amorphous SiO2 with 4.1 OH per nm², reaction O-H* + Ru(chd)(CO)3 → O-Ru(CO)3(chd·H)* (Ru(chd)(CO)3 = tricarbonyl(1,3-cyclohexadiene)ruthenium) at a full inhibitor layer of acetic acid (bound by AcOH + OH* → C2H3O2* + H2O; 3.4 per nm²), less one molecule per cell,, 1.45 nm² cell, gas at 10 Pa | transition-state theory on optB88-vdW//r2SCAN+rVV10 (remark: not checked against measurements; an unconfirmed saddle; one patch of a glass that a learned potential made; the product can fall back, so it assumes a further step that takes 1 s; the slab has a lower form; with estimated vibrations) | log₁₀ of the net reaction rate per surface site (s⁻¹) at 150 °C, side reactions ignored -12.5 | log₁₀ of the net reaction rate per surface site (s⁻¹) at 250 °C, side reactions ignored -13.1 | log₁₀ of the net reaction rate per surface site (s⁻¹) at 350 °C, side reactions ignored -13.5